Calculated properties

With Stillinger-Weber (force field), we obtain for Zn8S5Se3 in P3m1 (+2% biaxial strain in the (0001) plane) an energy relative to the unstrained structure of 6.857 meV per atom and a direction-averaged in-plane stress σ_ip (positive for tension) of 2.618 GPa.
Calculations on Zr3GeO8 in I-42m (biaxially strained by +0.8% in the (001) plane) with rigid-ion Morse (force field) yield an energy relative to the unstrained structure of 2.708 meV per atom and a direction-averaged in-plane stress σ_ip (positive for tension) of 4.816 GPa.
With DFT-PBE, we obtain for ordered Hf0.25Ti0.75O2 in P2/m (biaxially strained by +1.2% in the (001) plane) an energy relative to the unstrained structure of 2.996 meV per atom and a direction-averaged in-plane stress σ_ip (positive for tension) of 3.720 GPa.
With DFT (LDA), we obtain for Bi2Ru2O7 in Fd-3m (-1.5% biaxial strain in the (110) plane) an energy relative to the unstrained structure of 6.879 meV per atom and a direction-averaged in-plane stress σ_ip (positive for tension) of -6.135 GPa.
Calculations on HfTi2VO8 in P2 (-2% uniaxial strain along [010]) with PET-OMat-S (machine-learned potential) yield an energy relative to the unstrained structure of 2.165 meV per atom and a tension-positive uniaxial stress of -2.741 GPa.
Calculations on Nb3Ta2C2N3 in Amm2 (biaxially strained by +2% in the (001) plane, cell otherwise fixed) with DFT-r2SCAN (remark: doubtful) yield an energy relative to the unstrained structure of 21.09 meV per atom.
Calculations on ordered Sn0.25Ge0.75O2 in C2/m (ε_[001] = -1%, uniaxial) with PET-OMat-S+D3(BJ) (machine-learned potential) yield an energy relative to the unstrained structure of 0.553 meV per atom and a tension-positive uniaxial stress of -1.506 GPa.
With PET-OMAD-S (machine-learned potential), we obtain for Mo2TaB6 in P6/mmm (+3% shear, axes [11-20] and [1-100]) an energy relative to the unstrained structure of 5.380 meV per atom and a shear stress of 6.582 GPa.
With PET-OMAD-S (machine-learned potential), we obtain for cubic cesium lead bromide in Pm-3m (ε_[110] = +3%, uniaxial) an energy relative to the unstrained structure of 1.286 meV per atom and a tension-positive uniaxial stress of 0.374 GPa.
With PET-OMat-S+D3(BJ) (machine-learned potential), we obtain for ordered Ge0.75Si0.25O2 in P2 (+4.5% shear, axes [001] and [010]) an energy relative to the unstrained structure of 7.771 meV per atom and a shear stress of 6.153 GPa.
Calculations on ordered InAl0.5Ga0.5O3 in R3 (+2.25% shear, axes [1-100] and [0001]) with DFT-PBEsol yield an energy relative to the unstrained structure of 1.293 meV per atom and a shear stress of 1.716 GPa.
With PBE+D3(BJ), we obtain for ordered W0.5Mo0.5STe in P3m1 (biaxially strained by -2% in the (0001) plane) an energy relative to the unstrained structure of 12.26 meV per atom and a direction-averaged in-plane stress σ_ip (positive for tension) of -4.871 GPa.
With MS2, we obtain for CaMg2Sb2 in P-3m1 (+1.5% biaxial strain in the (0001) plane) an energy relative to the unstrained structure of 3.578 meV per atom and a direction-averaged in-plane stress σ_ip (positive for tension) of 1.361 GPa.
With PET-MAD-S 1.6 (machine-learned potential), we obtain for GaKSe2 in I-42d (biaxially strained by +2.4% in the (001) plane) an energy relative to the unstrained structure of 6.246 meV per atom and a direction-averaged in-plane stress σ_ip (positive for tension) of 1.411 GPa.
Calculations on Li5Sb in R32 (biaxially strained by +1.6% in the (0001) plane) with PET-MAD-S 1.6 (machine-learned potential) yield an energy relative to the unstrained structure of 1.331 meV per atom and a direction-averaged in-plane stress σ_ip (positive for tension) of 0.713 GPa.
With EAM (force field), we obtain for Ni5PtCoFe in P4/mmm (+2.4% strain along [110], no Poisson relaxation) an energy relative to the unstrained structure of 5.519 meV per atom and a tension-positive uniaxial stress of 6.243 GPa.